{"formula": "Ge2SbTe4", "sg": "C2/m, monoclinic", "xc": "r²SCAN+rVV10", "average Bader volume of Ge [Å3]": 19.2, "average Bader volume of Sb [Å3]": 25.1, "average Bader volume of Te [Å3]": 36.8}
{"formula": "FeNiRh4In2", "sg": "P4/mmm, tetragonal", "xc": "r²SCAN", "average Bader volume of Fe [Å3]": 10.8, "average Bader volume of Ni [Å3]": 11.6, "average Bader volume of Rh [Å3]": 16.9, "average Bader volume of In [Å3]": 13.8}
{"formula": "LiAg", "sg": "I4_1/amd, tetragonal", "xc": "r²SCAN", "average Bader volume of Li [Å3]": 3.8, "average Bader volume of Ag [Å3]": 29.1}
{"formula": "FeCo2Pt6", "sg": "Fmmm, orthorhombic", "xc": "r²SCAN", "average Bader volume of Fe [Å3]": 9.4, "average Bader volume of Co [Å3]": 9.9, "average Bader volume of Pt [Å3]": 16.4}